amorphous SiO2 with 4.1 OH per nm², band of the rock of CH3 bonded to N (the 3rd highest in wavenumber of 3 such; 2 modes per cell) at the reacting site before the step O-H* + (O)2Hf(C5H5)(NMe2)* → (O)3Hf(C5H5)* + HNMe2 (earlier: HfCp(NMe2)3 binds at O-H and loses NMe2 as HNMe2, then the grafted group loses NMe2 as HNMe2 to another O-H), 1.5 nm² cell by PBEsol (remark: not checked against measurements; one small patch, and a learned potential made the glass) -> absolute IR intensity A per cell (E-field perpendicular to the surface) 0.1 km/mol